Computed values

When a C dangling bond (backed by three Si, a C adatom over a second-layer C) with added H near the interface of SiO2 on the polar faces of 4H-SiC (model 2) (0.4 Å into the a-SiO$_{2}$ from interface 1, (0001) Si face of 4H-SiC in contact with SiO$_{2}$) is calculated with HISS (remark: one site in one model; a lower structure may be missing; the defect moves or rebonds away from this site; the same calculation in HSE06 missed its lab check), the transition level above valence band of 4H-SiC (+2/0) is 1.07 eV.